Simulation summary

crystal; case; method; remark; k_stretch(W–Ge) for the 4 nearest Ge atoms [eV/Å²]
germanium; W at a substitutional site, charge state 0, 2 unpaired spins; GGA-PBEsol; "from a small supercell, whose images affect the defect strongly; the host's gap nearly or wholly closes in this functional"; 10.0